DFT results

At the r2SCAN meta-GGA level, the (010) surface plane of Al₃Ag₆Mg (space group P2₁/m, no. 11) shows a surface formation energy of 0.88 J m⁻².